Simulation summary

Crystal & Symmetry & Theory & Bulk elastic modulus [GPa] \\
\hline
TaTe$_{4}$ & P4/ncc & r²SCAN+rVV10 & 43 \\